Zr3InN2 in P6_3/mmc, #194 by DFT-r2SCAN => relative spread of the superconducting gap over the Fermi surface (r2SCAN, with any SOC correction) 63 %, clean-limit λL (r2SCAN, SOC-corrected where applicable) 96 nm, intrinsic coherence length ξ0 (r²SCAN, SOC-corrected where applicable) 36 nm, electron–phonon coupling constant times mean square phonon energy (r2SCAN, including any spin–orbit correction) 730 meV², Allen-Dynes logarithmic average frequency ωln (r2SCAN, any SOC correction included) 24.2 meV
Ti6O in P-31c, #163 by DFT-r2SCAN => relative spread of the superconducting gap over the Fermi surface (r2SCAN, with any SOC correction) 122 %, clean-limit λL (r2SCAN, SOC-corrected where applicable) 110 nm, intrinsic coherence length ξ0 (r²SCAN, SOC-corrected where applicable) 228 nm, electron–phonon coupling constant times mean square phonon energy (r2SCAN, including any spin–orbit correction) 236 meV², Allen-Dynes logarithmic average frequency ωln (r2SCAN, any SOC correction included) 16.4 meV